According to r²SCAN+rVV10, CuAlTe2 (I-42d) has a heat of formation of -0.4 eV per atom. At the r²SCAN level, Zr5Si3C (P63/mcm) shows a heat of formation of -0.9 eV per atom. According to r²SCAN+rVV10, AlCl3 (C2/m) has a heat of formation of -1.9 eV per atom. In experiments on it, the formation enthalpy is -704.2 kJ/mol, or -1.825 eV/atom (298.15 K). According to r²SCAN, ordered MgIn0.5Ga0.5 (Pmmm) has a heat of formation of -0.1 eV per atom. According to r²SCAN, Th4AlSn (I422) has a heat of formation of -0.4 eV per atom. At the r²SCAN level, CsBeNbO4 (F-43m) shows a heat of formation of -2.8 eV per atom. According to r²SCAN, HfTi2N2 (Cmmm) has a heat of formation of -1.5 eV per atom. At the r²SCAN level, Li3PdHF2 (P3m1) shows a heat of formation of -1.9 eV per atom.